Within r2SCAN ΔSCF on r2SCAN+rVV10 geometries, a C atom (in a molecule with no bond to the surface; bonded to 2 O and C) of intact adsorbed acetic acid on α-cristobalite SiO$_{2}$(101) slab terminated by 2.4 Me3SiO and 2.4 OH groups per nm² of surface (coverage 0.61 per nm²) (remark: not checked against measurements; one of several forms of this termination; at best metastable, as a reacted form is lower) is found to have an initial-state contribution to the C 1s core-level shift relative to C bonded to 2 O and C in gas-phase AcOH of 0.18 eV.

Within ωB97M-V/C-PCM//B3LYP-D4, the aqueous cleavage of the Al-O bond of Al(OH)2(H2O)-OAl(OH)2(H2O) (a cluster model of Al2O3) by H3PO4 (3 further explicit waters, etchant at 1 mol/L, a path on which the metal first binds the new group) (remark: this method missed its lab check; includes the metal's uptake of water; the metal may hold too few waters; forms with a further bridge, which can be much lower, were left out) is found to have a Gibbs free energy of association of the separated reactants into the reactant complex at 25 °C of -11.4 kJ mol⁻¹, a free energy of the Al–O bond-forming transition state TS1 relative to the isolated reactants at 25 °C of 6.4 kJ mol⁻¹, a Gibbs free energy of the intermediate (bond intact, new non-water ligand on the metal) relative to the separated reactants at 25 °C of -73.9 kJ mol⁻¹, a G$_{rel}$(TS2) at 25 °C (Al–O bond rupture, isolated reactants = 0) of -7.4 kJ mol⁻¹ and a Gibbs free energy change from the separated reactants to the product complex at 25 °C of -38.5 kJ mol⁻¹.

a (001) superlattice of anatase TiO2 and HfO2 (1 and 1 cation planes in turn, stress-free, space group C2, the ideal anatase cell's axes a ≤ b) was studied in LDA (remark: not checked against measurements), where its a-axis length equals 3.866 Å, its b-axis lattice constant equals 3.866 Å, its lattice parameter c equals 9.951 Å, its V/Z equals 37.17 Å³ and its largest departure of a unit-cell angle from 90° equals 0.5 degrees.

the wet-chemical oxidation of SiGe by aqueous peracetic acid as modeled at the Ge-H bond of the Ge(SiH$_{3}$)F$_{2}$-H cluster (3 further explicit waters, etchant at 1 mol/L, multistep oxidation) was studied in PBE0-D3(BJ)/SMD//B3LYP-D4 (remark: this method missed its lab check; in ωB97M-V/SMD it lies below a neighboring minimum, so is no barrier from that side), where its Gibbs free energy difference ΔG at 25 °C of transition state 1 (Ge-O formation accompanied by H transfer) with respect to the sum of the isolated reactants equals 27.9 kJ mol⁻¹.

Within transition-state theory on r2SCAN+rVV10, the reaction Ru(EtCp)2 → C14H17Ru* + H* (by C-H scission; Ru(EtCp)2 = bis(ethylcyclopentadienyl)ruthenium) at a full inhibitor layer of butanethiol (bound by BuSH → C4H9S* + ½ H2; 6.1 per nm²) on bare Co(0001) slab (1.47 nm² cell, gas at 10 Pa) (remark: not checked against measurements; a surface atom is drawn up, over an unknown barrier; from a constrained structure, not a true saddle; with estimated vibrations) is found to have an Arrhenius activation energy referenced to the adsorbed state at 250 °C of 4.71 eV, a log10 of the first-order pre-exponential factor for reaction of the adsorbed species in s⁻¹ at 250 °C of 13.1, a lg(k/s⁻¹) for the reaction starting from the adsorbed state, 250 °C of -32.3 and a log10 of the reaction probability at 250 °C of -46.8.

HCl/bixbyite-In$_{2}$O$_{3}$(111) (clean surface) (coverage 0.56 per nm², reacted: split into Cl (on In) and H (on O), 1 Cl-H bond opened) was studied in ωB97M-V//r2SCAN+rVV10 (remark: not checked against measurements; other products may be lower), where its ΔE$_{ads}$, reactive, from the gas phase (exothermic < 0) equals -2.87 eV.

Within ωB97X-D3(BJ), gaseous V(SiH3)3⁺ (quartet, rearranged, cation of: tris(silyl)vanadium) is found to have a V partial atomic charge (Hirshfeld) of 0.52 e and a Hirshfeld spin density on V of 2.83.

Within r2SCAN on HSE06 geometries, the B-B pair ($\mathrm{B_{C}}$–$\mathrm{B_{C}}$) in 4H-SiC (P6$_{3}$mc) (4H polytype, charge +1, spin 1/2, on the quasi-cubic site of C and the quasi-cubic site of C, about C1 symmetry, nucleus: Si with 3 C at 1.88 to 1.89 Å and 1 B at 1.97 Å, 1.97 Å from the atom with the most spin) (remark: probably depends on the cell's size; the isotropic part lacks core polarization) is found to have an isotropic hyperfine interaction with the ²⁹Si nucleus of 9.39 MHz and a ²⁹Si dipolar hyperfine coupling T (A∥ = a$_{iso}$ + 2T) of -5.10 MHz.

The reaction N-H* + HfCp(NMe2)3 → N-Hf(C5H5)(NMe2)2* + HNMe2 (HfCp(NMe2)3 = (cyclopentadienyl)tris(dimethylamido)hafnium) at a full inhibitor layer of benzenethiol (bound by PhSH + NH2* → C6H5S* + NH3; 3.4 per nm²), less one molecule per cell, on a-Si$_{3}$N$_{4}$ slab terminated by NH$_{2}$ (4.3 nm⁻²) and NH (4.3 nm⁻²) (1.16 nm² cell, gas at 10 Pa) was studied in transition-state theory on optB88-vdW//r2SCAN+rVV10 (remark: not checked against measurements; its edge-sharing tetrahedra may be unusually reactive; one patch of a glass that a learned potential made; the slab has a lower form; with estimated vibrations), where its base-10 logarithm of the per-site net rate in s⁻¹ at 150 °C, assuming no competing reactions equals -14.2, its base-10 logarithm of the per-site net rate in s⁻¹ at 250 °C, assuming no competing reactions equals -12.6 and its base-10 logarithm of the per-site net rate in s⁻¹ at 350 °C, assuming no competing reactions equals -11.4.

Within HISS, Si dangling bond with two Si and one O back bonds near the interface of Si(001) with a HfO$_{2}$/SiO$_{2}$ stack (0.5 Å into the Si from interface 4, the lower (001) face of Si against SiO2, total charge +1, reaction: Si-H → bare Si + H in a nearby bond) (remark: one path at one site in one model; the same calculation in HSE06 missed its lab check) is found to have an energy of the transition state relative to the neutral passivated site alone and a hole at the valence edge of Si of 2.55 eV and an energy of the final state relative to the neutral passivated site alone and a hole at the valence edge of Si of 1.51 eV.

an intermediate of the gas-phase ligand exchange Mo(CH2CHCH2)Cp(CO)2 + AlH3 → MoH(CH2CHCH2)(CO)2 + AlH2Cp (singlet, with both the old and the new bonds) was studied in ωB97X-D3(BJ), where its Mo-C internuclear distance for the bond broken in going from reactants to products equals 2.65 Å, its Mayer bond order (MBO) of the Mo–C bond cleaved during the reaction equals 0.48, its Al-H internuclear distance for the bond broken in going from reactants to products equals 1.71 Å, its Mayer bond order (MBO) of the Al–H bond cleaved during the reaction equals 0.52, its distance between the Mo and H atoms that become bonded in the reaction equals 1.85 Å and its bond order (Mayer) of the Mo–H bond formed on going from reactants to products equals 0.44.

Cl–H bond scission in adsorbed HCl to give adatoms on oxygen-precovered Ir(111) (5.8 O atoms/nm²) (1.03 nm² cell) was studied in r2SCAN+rVV10//rev-vdW-DF2 (remark: the same calculation in rev-vdW-DF2 missed its lab check on clean surfaces' barriers; any barrier to entering the layer is left out), where its transition-state energy referenced to the vapour-phase reactant equals -0.44 eV.

Within r2SCAN+rVV10, isopropoxodimethylaluminium adsorbed on a full inhibitor layer of acetylacetone (enol) (bound by Hacac → C5H7O2* + ½ H2; 2.7 per nm²), less one molecule per cell, on bare W(110) slab (1.48 nm² cell) is found to have a minimum interatomic distance between O of the adsorbed molecule and W of the substrate surface of 2.13 Å, a minimum interatomic distance between Al of the adsorbed molecule and W of the substrate surface of 2.72 Å and a vertical position of the precursor's Al atom relative to the topmost non-hydrogen atom of the unperturbed layer, positive above of -1.0 Å.

The N-vacancy pair ($\mathrm{N_{O}}$–$\mathrm{Vac_{O}}$) in monoclinic HfO$_{2}$ (P2$_{1}$/c) (charge 0, spin 1/2, on the O site with 4 Hf at a mean 2.20 Å and the O site with 3 Hf at a mean 2.08 Å, about C1 symmetry, nucleus: Hf with 6 O at 2.06 to 2.25 Å and 1 N at 2.19 Å, 6.16 Å from the atom with the most spin) was studied in PBEsol on HSE06 geometries, where its integrated spin magnetization in the atom's Voronoi volume equals 0.010 electrons.

Within LAK with a full core hole on r2SCAN geometries, an O atom (of a hydroxyl; neighbours Zn at 2.04 Å (which has 4 O), In at 2.21 Å (6 O), In at 2.25 Å (6 O); H at 1.008 Å; 1.01 Å from the defect) at interstitial H (charge +1; as a hydroxyl; nearest metals In at 2.3 Å, Zn at 2.5 Å, In at 2.6 Å, In at 2.6 Å and In at 2.9 Å) in amorphous In-Zn-O with In:Zn = 1:1 (1 eV broadening, energy scale calibrated to ZnO's measured peak) (remark: not checked against measurements; a learned potential made the glass) is found to have a cross section at the 1st of 2 maxima in the O K-edge NEXAFS spectrum of 1.27 Mb and a σ$_{abs}$ at O K-edge peak 2 of 2 of 1.29 Mb.

Substitutional Ag on the Si site in TiSi$_{2}$ (Fddd) (with a the shortest axis and c the longest) was studied in r2SCAN + defect scattering theory (remark: not checked against measurements), where its average residual resistivity per at.% over crystal directions, dilute limit equals 21.6 μΩ cm per at.%, its residual resistivity increase per at.% of defects along [100], dilute limit equals 20.2 μΩ cm per at.%, its Δρ$_{0}$,b/c in the dilute limit equals 20.8 μΩ cm per at.% and its dilute-limit defect resistivity per at.% for current along c equals 23.9 μΩ cm per at.%.

Within PBE0-D3(BJ)//ωB97X-D3(BJ), the entrance-channel complex of the gas-phase SiHCl3 + (CH3)2NNH2 → SiCl3NHN(CH3)2 + H2 protolysis (singlet state) (remark: not checked against measurements) is found to have a H − H(separated reactants) at 298 K of -27.5 kJ mol⁻¹.

Within r²SCAN, a silicon dangling bond with three oxygen back bonds near the interface between SiO$_{2}$ and the polar surfaces of 4H-SiC (4.6 Å into the amorphous SiO2 from interface 1, the Si face, (0001), of 4H-SiC against SiO2) (remark: one site in one model; the same calculation in HSE06 missed its lab check) is found to have an effective correlation energy U_eff at charge state 0 of 1.22 eV.

An O atom (bonded to 3 In and 1 Zn; 3.17 Å from the defect) at an O vacancy holding two H (charge 0; as two H on metals; the missing O was bonded to 2 In and 1 Zn; nearest metals In at 2.0 Å, In at 2.4 Å, Zn at 3.2 Å, Ga at 3.3 Å and Ga at 3.6 Å) in InGaZnO$_{4}$ (amorphous) was studied in HSE06 on r2SCAN geometries (remark: such values missed their lab check; a learned potential made the glass), where its electric quadrupole coupling constant C_Q of the O-17 nucleus equals -2.18 MHz.

Within r2SCAN+rVV10, the etch step *Nb + *Br → NbBr(g) (the Nb is an adatom, and takes Br from the terrace) on Nb(110) with 0.8 Br/nm² on the terrace (1.23 nm² cell) (remark: the open-shell product is less sure) is found to have a ZPVE correction to the reaction energy to the isolated products of -0.05 eV.

Within harmonic transition-state theory on r2SCAN+rVV10//rev-vdW-DF2, CH$_{3}$N* → CH$_{2}$N* + H* on Al/Rh-terminated RhAl(110) (remark: the same calculation in rev-vdW-DF2 missed its lab check on barriers) is found to have a base-10 logarithm of the forward reaction rate constant in s⁻¹ at 200 °C of 5.2, a base-10 logarithm of the forward reaction rate constant in s⁻¹ at 300 °C of 6.5, a base-10 logarithm of the forward reaction rate constant in s⁻¹ at 400 °C of 7.4 and a log10 of the backward rate constant in site⁻¹ s⁻¹ at 300 °C and unit coverages of 5.3.

Within rev-vdW-DF2, Al/Ir-terminated IrAl(110) with adsorbed Al(CH$_{2}$CHCH$_{2}$)(C$_{2}$H$_{5}$) (remark: this method missed its lab check) is found to have a formation energy referenced to solid Al and gas-phase CH$_{4}$ and H$_{2}$ of 1.89 eV.

One Ar atom in amorphous hydrogenated carbon (a-C:H) containing 36 at.% hydrogen (C$_{96}$H$_{54}$ model) (at one cell's bottleneck, in a ring of 21 C atoms, centred 1.32 Å from the nearest atom of the undisturbed glass, closest contact Ar to H 2.17 Å) was studied in PBE0-D3(BJ) on r2SCAN+rVV10 geometries (remark: not checked against measurements; the glass is a bond-switching model), where its E$_{TS}$ − E$_{gas}$ for permeation (TS: highest point of the easiest path through the glass, gas: free-gas reference state) equals 1.70 eV and its energy barrier for diffusion along the easiest path through the glass (highest point minus lowest-energy site) equals 1.97 eV.

Within rev-vdW-DF2, CH3NCH2 adsorbed on Si-terminated tetragonal WSi2(112) (remark: the surface itself rearranges) is found to have a minimum adsorbate–surface C–Si distance of 1.97 Å, a minimum adsorbate–surface N–Si distance of 1.74 Å, a d$_{max}$(C-H) within the adsorbate of 1.11 Å and a d$_{max}$(C-N) within the adsorbate of 1.47 Å.

Substitutional vanadium on the Zr site in Pb$_{2}$ZrTiO$_{6}$ (R3m) was studied in DD-RSH-CAM (remark: less sure for a partly filled d or f shell; this method missed its lab check), where its (+/0) defect level above the top of the valence band equals 1.52 eV, its donor ionization energy (+/0) equals 2.87 eV, its acceptor ionization energy (0/-) equals 2.09 eV and its (0/-) defect level below the bottom of the conduction band equals 2.30 eV.

the elementary step CH$_{3}$C(CH)CHC(CH)CH$_{3}$* + * → CH$_{3}$C(C)CHC(CH)CH$_{3}$* + H* on Ru(10-15) was studied in RPBE//rev-vdW-DF2 (remark: not checked against measurements), where its Δ$_{r}$E for separately adsorbed species equals -0.29 eV.

Within DD-PBE0, H interstitial in 5:1:3 (In:Ga:Zn) amorphous In-Ga-Zn oxide (mean over samples) (remark: a learned potential made the glass; the activation energy is too high, to judge by measurements) is found to have a long-range migration barrier from the lowest-energy site, charge state +1 of 1.53 eV.

an isolated neutral Cr–Sr atom pair (lowest electronic state found, positive if the Sr end is positive) was studied in scalar-relativistic r2SCAN, where its electric dipole moment at an internuclear distance of 0.6 Å equals 2.67 D, its electric dipole moment at an internuclear distance of 0.7 Å equals 2.40 D, its electric dipole moment at an internuclear distance of 0.8 Å equals 0.96 D, its electric dipole moment at an internuclear distance of 0.9 Å equals 0.48 D, its electric dipole moment at an internuclear distance of 1 Å equals 0.05 D and its electric dipole moment at an internuclear distance of 1.1 Å equals -0.17 D.

an isolated neutral Ti–Tl atom pair (lowest electronic state found, head-on collision, by centre-of-mass energy) was studied in scalar-relativistic Hartree-Fock (remark: not checked against measurements; lacks spin-orbit coupling, which matters here), where its closest-approach distance at 1 eV equals 2.386 Å, its closest-approach distance at 3 eV equals 2.118 Å, its closest-approach distance at 10 eV equals 1.801 Å, its closest-approach distance at 30 eV equals 1.488 Å and its closest-approach distance at 100 eV equals 1.155 Å.

AP-stacked bilayer PtS$_{2}$ along the sliding path from AbC AcB to AbC BaC (at +2% biaxial strain, sites lettered from the bottom, anions in capitals) was studied in optB86b-vdW (remark: not checked against measurements; sensitive to the choice of valence shells), where its interlayer binding energy equals 23.92 meV/Å^2, its sliding energy barrier equals 27.06 meV per unit cell, its interlayer sliding barrier per unit area equals 2.392 meV/Å^2 and its interlayer shear strength equals 581 MPa.

Within PBE0-D3(BJ), the gas-phase reaction SnMe2F2 → SnMe2F + F is found to have a bond-breaking enthalpy at 298 K of 492.5 kJ mol⁻¹ and an entropy of reaction at 298 K and 1 bar of 143 J/(mol K).

Within RPBE//r2SCAN+rVV10, the reaction H* + H* → H2(g) (recombinative desorption) at neighbouring atoms of two dimers in one row (Si-H and Si-H) on H-terminated Si(001)-(2×1) (2.36 nm² cell) (remark: r2SCAN+rVV10 missed its lab check on barriers) is found to have a forward activation energy of 2.13 eV, a barrier for the back reaction of the adsorbed products of 0.02 eV and an energetic span of the reaction path, desorption included (largest rise from any state to a later one) of 2.13 eV.